Simulation summary

Task: estimate the r²SCAN+rVV10 result for La2InBi4 (space group P-4m2, no. 115).
Answer: electric field gradient V_zz at La -3.69 ×10²¹ V/m², EFG asymmetry parameter η at the La site 0.66, modulus of the lanthanum nuclear quadrupole coupling e²Qq/h 18.4 MHz, highest ν_NQR(La) 3.76 MHz, electric field gradient V_zz at In -2.82 ×10²¹ V/m² and EFG asymmetry parameter η at the In site 0.00

Task: estimate the r²SCAN+U result for Ce2BrCl5 (space group Pm, no. 6).
Answer: electric field gradient V_zz at Br -7.19 ×10²¹ V/m², EFG asymmetry parameter η at the Br site 0.78, modulus of the bromine nuclear quadrupole coupling e²Qq/h 53.7 MHz and highest ν_NQR(Br) 29.4 MHz

Q: What does r2SCAN give for CaIrCuGe2 (space group I-4m2, no. 119)?
A: The electric field gradient V_zz at Ca is -1.11 ×10²¹ V/m², the EFG asymmetry parameter η at the Ca site is 0.00, the modulus of the calcium nuclear quadrupole coupling e²Qq/h is 1.09 MHz, the highest ν_NQR(Ca) is 0.234 MHz, the electric field gradient V_zz at Cu is 2.84 ×10²¹ V/m² and the EFG asymmetry parameter η at the Cu site is 0.00.

Task: estimate the r²SCAN+rVV10 result for ZrInBi (space group I4/mmm).
Answer: electric field gradient V_zz at Zr 4.62 ×10²¹ V/m², EFG asymmetry parameter η at the Zr site 0.91, modulus of the zirconium nuclear quadrupole coupling e²Qq/h 19.7 MHz, highest ν_NQR(Zr) 5.28 MHz, electric field gradient V_zz at In -3.51 ×10²¹ V/m² and EFG asymmetry parameter η at the In site 0.00

Task: estimate the r2SCAN result for YScPt2Ga2 (space group P-3m1, no. 164).
Answer: electric field gradient V_zz at Y -2.82 ×10²¹ V/m², EFG asymmetry parameter η at the Y site 0.00, electric field gradient V_zz at Sc 0.52 ×10²¹ V/m², EFG asymmetry parameter η at the Sc site 0.00, modulus of the scandium nuclear quadrupole coupling e²Qq/h 2.76 MHz and highest ν_NQR(Sc) 0.592 MHz

Task: estimate the r2SCAN result for Rh4SnSi3 (space group Pm, no. 6).
Answer: electric field gradient V_zz at Sn -13.0 ×10²¹ V/m² and EFG asymmetry parameter η at the Sn site 0.73

Task: estimate the r²SCAN+rVV10 result for Sn2GeI6 (space group P-31m, no. 162).
Answer: electric field gradient V_zz at Sn 0.98 ×10²¹ V/m², EFG asymmetry parameter η at the Sn site 0.00, electric field gradient V_zz at Ge 0.27 ×10²¹ V/m², EFG asymmetry parameter η at the Ge site 0.00, modulus of the germanium nuclear quadrupole coupling e²Qq/h 1.26 MHz and highest ν_NQR(Ge) 0.211 MHz

Q: What does r2SCAN give for BaRu4Ge4 (space group I4/m, no. 87)?
A: The electric field gradient V_zz at Ba is 11.1 ×10²¹ V/m², the EFG asymmetry parameter η at the Ba site is 0.00, the modulus of the barium nuclear quadrupole coupling e²Qq/h is 63.5 MHz, the highest ν_NQR(Ba) is 31.7 MHz, the electric field gradient V_zz at Ru is 5.82 ×10²¹ V/m² and the EFG asymmetry parameter η at the Ru site is 0.12.

Task: estimate the r2SCAN result for Ba2SnGe2 (space group Cmmm, no. 65).
Answer: electric field gradient V_zz at Ge -8.44 ×10²¹ V/m², EFG asymmetry parameter η at the Ge site 0.24, modulus of the germanium nuclear quadrupole coupling e²Qq/h 40.0 MHz and highest ν_NQR(Ge) 6.64 MHz

Task: estimate the r2SCAN result for GdPt3 (space group Pm-3m).
Answer: electric field gradient V_zz at Gd 0.00 ×10²¹ V/m²

Q: What does r2SCAN give for Ba6Co2ON6 (space group R-3, no. 148)?
A: The electric field gradient V_zz at Ba is -9.54 ×10²¹ V/m², the EFG asymmetry parameter η at the Ba site is 0.60, the modulus of the barium nuclear quadrupole coupling e²Qq/h is 54.4 MHz, the highest ν_NQR(Ba) is 28.8 MHz, the electric field gradient V_zz at Co is 2.43 ×10²¹ V/m² and the EFG asymmetry parameter η at the Co site is 0.65.

Task: estimate the r2SCAN result for Na4SnS4 (space group P-421c).
Answer: electric field gradient V_zz at S 13.8 ×10²¹ V/m², EFG asymmetry parameter η at the S site 0.14, modulus of the sulfur nuclear quadrupole coupling e²Qq/h 23.2 MHz and highest ν_NQR(S) 11.6 MHz

Q: What does r²SCAN+U give for Sr3FeSb2O9 (space group C2/m, no. 12)?
A: The electric field gradient V_zz at Fe is 15.4 ×10²¹ V/m², the EFG asymmetry parameter η at the Fe site is 0.07, the electric field gradient V_zz at Sb is 5.02 ×10²¹ V/m², the EFG asymmetry parameter η at the Sb site is 0.38, the modulus of the antimony nuclear quadrupole coupling e²Qq/h is 65.9 MHz and the highest ν_NQR(Sb) is 19.3 MHz.

Q: What does r²SCAN+rVV10 give for BiInSn2S5 (space group Cmc21, no. 36)?
A: The electric field gradient V_zz at Bi is 5.97 ×10²¹ V/m², the EFG asymmetry parameter η at the Bi site is 0.24, the modulus of the bismuth nuclear quadrupole coupling e²Qq/h is 60.9 MHz, the highest ν_NQR(Bi) is 10.1 MHz, the electric field gradient V_zz at In is 8.53 ×10²¹ V/m² and the EFG asymmetry parameter η at the In site is 0.96.

Task: estimate the r2SCAN result for Y2ScZr (space group Amm2).
Answer: electric field gradient V_zz at Sc 0.54 ×10²¹ V/m², EFG asymmetry parameter η at the Sc site 0.74, modulus of the scandium nuclear quadrupole coupling e²Qq/h 2.87 MHz, highest ν_NQR(Sc) 0.579 MHz, electric field gradient V_zz at Zr -4.67 ×10²¹ V/m² and EFG asymmetry parameter η at the Zr site 0.55

Task: estimate the r2SCAN result for Y2ScPd (space group P4/mmm, no. 123).
Answer: electric field gradient V_zz at Y 1.83 ×10²¹ V/m², EFG asymmetry parameter η at the Y site 0.00, electric field gradient V_zz at Sc 0.85 ×10²¹ V/m², EFG asymmetry parameter η at the Sc site 0.00, modulus of the scandium nuclear quadrupole coupling e²Qq/h 4.52 MHz and highest ν_NQR(Sc) 0.968 MHz